Simulation summary

crystal & symmetry & case & functional & remark & a_iso(¹¹⁹Sn) [MHz] & ¹¹⁹Sn dipolar hyperfine coupling T (A∥ = a_iso + 2T) [MHz] \\
\hline
rutile SnO2 & P42/mnm & Hg on Sn's site, charge 0, spin 1, about D2h symmetry, nucleus: Sn with 6 O at 2.04 to 2.07 Å, 3.75 Å from the atom with the most spin, mean of 4 alike & hybrid DFT (HSE06) & the isotropic part lacks core polarization & 40.6 & -2.26 \\